Computed values

1. trigonal Ta$_2$CN [No. 156]: DFT (LDA) E$_{form}$ -0.63 eV per atom